DFT results

r²SCAN+D3(BJ) run on monoclinic TiS₂Br₂ in No. 12 (remark: doubtful) finished: mean electron effective mass = 2.51 electron masses
DFT-PBEsol run on beta-Y₂NCl₃, -1.2% strain applied along the [010] axis finished: mean electron effective mass = 1.39 electron masses
DFT-PBEsol run on monoclinic Bi₃SbV₄O₁₆ in No. 3, +1.6% (100) biaxial strain, out-of-plane dimension fixed finished: mean electron effective mass = 1.45 electron masses
r²SCAN+D3(BJ) run on orthorhombic C₆H₃I₃ in No. 19, P = 4.5 GPa (remark: doubtful: two programs disagree under rVV10) finished: mean electron effective mass = 1.12 electron masses
hybrid DFT (HSE06) run on monoclinic CuAgSbO₃ in No. 7, P = 2.5 GPa finished: mean electron effective mass = 1.56 electron masses
GLLB-SC run on monoclinic ordered Zn₀.₅Hg₀.₅S in No. 11 finished: mean electron effective mass = 0.21 electron masses
DFT-PBEsol run on Ti3Si2GeN8 in Cm, at 10 GPa finished: mean electron effective mass = 0.81 electron masses
DFT (r2SCAN) run on monoclinic ordered Ge₀.₅Sn₀.₅O₂ in No. 5 finished: mean electron effective mass = 0.48 electron masses
rev-vdW-DF2 run on SeBr3 in Cm (remark: doubtful) finished: mean electron effective mass = 1.54 electron masses
WC run on monoclinic ordered InBr₀.₈I₀.₂ in No. 12, shear strain of +3.6% between the [001] and [010] directions (remark: doubtful) finished: mean electron effective mass = 0.23 electron masses
BEEF-vdW run on orthorhombic GaAlSe₃ in No. 36, +1% strain applied along the [001] axis (remark: doubtful: it relaxed to a cell whose proportions differ from the given one's by over 8%) finished: mean electron effective mass = 0.21 electron masses
HSE06+D3(BJ) run on triclinic C₁₈H₈B₂N₄O₄ in No. 2, P = 2 GPa finished: mean electron effective mass = 2.16 electron masses
DFT-PBEsol run on stannite-type copper zinc germanium sulfide, +1% strain applied along the [001] axis finished: mean electron effective mass = 0.10 electron masses
r²SCAN+rVV10 run on rhombohedral C₄Cl₃CoO₄Ge in No. 146, P = 1 GPa finished: mean electron effective mass = 2.05 electron masses
DFT (r2SCAN) run on tetragonal Li₂MnCl₄ in No. 121 finished: mean electron effective mass = 2.39 electron masses
DFT (LDA) run on orthorhombic barium magnesium fluoride (BaMgF₄) in No. 63, under uniaxial strain of +3% in the [010] direction, other dimensions fixed finished: mean electron effective mass = 0.50 electron masses
MS2 run on orthorhombic GeS in Pnma, +1.8% shear strain between [100] and [010] (remark: doubtful) finished: mean electron effective mass = 0.29 electron masses
MVS run on tetragonal ordered Cs₀.₅Na₀.₅MgSb₀.₇₅As₀.₂₅ in No. 107 finished: mean electron effective mass = 0.28 electron masses
r²SCAN+D3(BJ)-ATM+SOC run on fergusonite lanthanum niobate, shear strain of +2.25% between the [100] and [010] directions finished: mean electron effective mass = 1.29 electron masses
MS-PBEl run on triclinic NaAgI₆ in No. 2, +1.5% equibiaxial strain in (001) finished: mean electron effective mass = 1.30 electron masses
DFT-PBEsol run on tetragonal Sr₄MgO₅ in No. 139 finished: mean electron effective mass = 0.57 electron masses
DFT-PBEsol run on moganite (silica), shear strain of +4.5% between the [010] and [001] directions finished: mean electron effective mass = 0.50 electron masses [experiment: SiO2 (amorphous): electron mass = 0.5 m_e (film, tunnelling effective mass, thermally grown thin oxide, Fowler-Nordheim tunnelling)]
DFT-PBEsol run on orthorhombic ordered Mg₀.₂₅Cd₀.₇₅Se₀.₂₅Te₀.₇₅ in No. 38 finished: mean electron effective mass = 0.07 electron masses
hybrid DFT (HSE06) run on rhombohedral ordered Sc₀.₄In₀.₄Al₀.₂N in No. 160 finished: mean electron effective mass = 0.44 electron masses